First-principles data

- bare monoclinic HfO2(-111), O atom (bonded to C and Si, and to Hf of the surface) of intact adsorbed SiMe3(OMe), coverage 0.76 per nm²: r²SCAN+rVV10 d_O-C 1.45 Å, d_O-Si 1.70 Å, distance from adsorbate O to the bonded surface Hf atom 2.34 Å, height z (z = 0 at the top heavy atom of the adsorbate-free surface) 1.3 Å
- amorphous SiO2 with 4.1 OH per nm², reaction O-H* + O-La(C5H5)2* → (O)2La(C5H5)* + CpH (later ligand exchange; following O-H* + LaCp3 → O-La(C5H5)2* + CpH; the grafted La is bonded to one O and two OH of the surface), 1.45 nm² cell: transition-state theory on r²SCAN+rVV10 (remark: this method missed its lab check on barriers; a higher saddle may lie on the way; one patch of a glass that a learned potential made) log₁₀(k/s⁻¹) for barrier crossing at 100 °C 4.1, log₁₀(k/s⁻¹) for barrier crossing at 200 °C 6.0, log₁₀(k/s⁻¹) for barrier crossing at 300 °C 7.2, log₁₀(k/s⁻¹) for barrier crossing at 400 °C 8.0
- gallium nitride (GaN), Mn-Be pair (MnGa–BeGa), charge +1, spin 1, about Cs symmetry, nucleus: Ga with 4 N at 1.92 to 2.04 Å, 3.19 Å from the atom with the most spin, mean of 2 alike: DD-PBE0 on HSE06 geometries ⁶⁹Ga quadrupole coupling constant 27.7 MHz, Voronoi spin population of the atom 0.009 electrons
- silicon (Si), Co-Sn pair (Co(i)–Sn(Si)), charge +1, spin 1, about C2v symmetry, nucleus: Si with 4 Si at 2.35 to 2.36 Å, 4.48 Å from the atom with the most spin, mean of 2 alike: PBEsol on HSE06 geometries Voronoi spin population of the atom 0.009 electrons
- β-gallium oxide (No. 12), Os substituting for Ga (OsGa), at the Ga site with 6 O neighbors (average distance 2.00 Å), spin moment 2 μB in the +1 charge state and 1 μB in the 0 charge state: hybrid DFT (HSE06) (remark: such energies were too low in their lab check) vertical defect-to-conduction-band transition energy, initial charge 0 1.63 eV
- hydroxylated alpha-phase Al2O3 (0001) with 15.3 × 10¹⁴ bridging OH groups per cm², intact adsorbed Ir(acac)3, coverage 0.73 × 10¹⁴ cm⁻²: r²SCAN on r²SCAN+rVV10 geometries ΔVL on adsorption with respect to the adsorbate-free substrate 0.01 eV
- water-induced Si–C bond rupture in a low-κ organosilicate modeled as a SiF3-CH3 cluster in aqueous solution, associative route in pure H₂O, 6 explicit waters in addition to the reactants: r²SCAN-D4/SMD//B3LYP-D4 (remark: this method missed its lab check) ΔG(separated reactants → reactant complex) at 25 °C 23.8 kJ/mol, relative Gibbs energy of TS1 (Si-O formation, 25 °C, separated reactants taken as zero) 34.6 kJ/mol, Gibbs energy change from the separated reactants to the first intermediate (adduct) at 25 °C 24.9 kJ/mol, relative free energy at 25 °C of the adduct formed as the second intermediate, with the sum of the isolated reactants set to zero 14.3 kJ/mol, ΔG_TS3 (relative to separated reactants, Si-C breaking, H transfer, T = 25 °C) 124.4 kJ/mol, ΔG of the product complex vs. separated reactants (25 °C) -80.0 kJ/mol
- CH3CHCHC* dissociation to CH3CCHC* + H* at the (100) surface of rhodium: harmonic transition-state theory on RPBE//rev-vdW-DF2 log10 of the rate constant of the forward reaction in s⁻¹ at 200 °C 4.3, log10 of the rate constant of the forward reaction in s⁻¹ at 300 °C 5.8, log10 of the rate constant of the forward reaction in s⁻¹ at 400 °C 6.8, common logarithm of the rate constant of the back reaction in s⁻¹ per site, at 300 °C and unit coverages 7.1
- N(CH3)2 ligand loss, Mo((CH3)3CN)2(N(CH3)2)2(ads) → Mo((CH3)3CN)2(N(CH3)2)(ads) + N(CH3)2(ads), on Mo(321) with 7.8 O atoms/nm² preadsorbed, A = 1.67 nm²: harmonic transition-state theory on optB88-vdW//rev-vdW-DF2 (remark: the same calculation in rev-vdW-DF2 missed its lab check on clean surfaces' barriers; the layer rearranges into a higher form than its reference, and a lower one may exist; it may split as it lands; may be too fast, as any rise to the separated fragments isn't counted) log10 of the rate constant of the forward reaction in s⁻¹ at 200 °C 6.9, log10 of the rate constant of the forward reaction in s⁻¹ at 300 °C 8.0, log10 of the rate constant of the forward reaction in s⁻¹ at 400 °C 8.8
- (10-10) surface of AlN with one NH2 bonded to each surface Al and one H bonded to each surface N, recoil ejection of NH from the surface, whole NH group kicked along the outward surface normal, 3 N–Al bonds to the surface, group's N atom 2.61 Å below the topmost atom, 0.93 nm² cell, 0 K: r²SCAN molecular dynamics (remark: not checked against measurements) estimated outward kinetic energy of the ejected NH after a recoil of 11.36 eV 0.60 eV
- rutile SnO2, clean (110) surface, ordered monolayer of the carboxylic acid C13H26O2 (R-COOH → RCOO* + H*, R = dodecyl, H* on a surface anion), 2-molecule cell, 4.66 molecules/nm²: optB88-vdW on rev-vdW-DF2 geometries (remark: not checked against measurements; sensitive to the slab's thickness; not every molecule is bonded to the surface; protons moved, so the layer isn't quite the equation's product) grafting energy per molecule from the vapour onto the ungrafted surface (favourable when negative) -3.27 eV
- reaction SiHI3* → SiI3* + H* on Si-terminated ZrSi2(021) (axes c < a < b): rev-vdW-DF2 (remark: not checked against measurements) reaction energy for separately adsorbed reactants and products -1.30 eV